First-principles data

Formula; Space group; Functional; Heat of formation [eV atom⁻¹]
TiSi31C32; P-43m; HSE06 hybrid DFT; -0.3